| Formula | Symmetry | Case | Method | Net p spin on the atom (in its PAW sphere) [electrons] |
|---|---|---|---|---|
| wurtzite ZnO | P63mc | Ag on Zn's site next to N on O's site, charge -1, spin 1/2, about C3v symmetry, nucleus: N with 3 Zn at 1.92 Å and 1 Ag at 2.14 Å, part of the defect and with the most spin | HSE | 0.382 |